Calculated properties

## UCo<sub>2</sub>Ni<sub>2</sub>Sn (Imm2, #44), +3.6% (100) biaxial strain
HSE06 results
calculated electronic band gap: 0.00 eV

## SmBi<sub>2</sub>O<sub>4</sub>Cl (P4/mmm, #123)
HSE06 results
calculated electronic band gap: 0.00 eV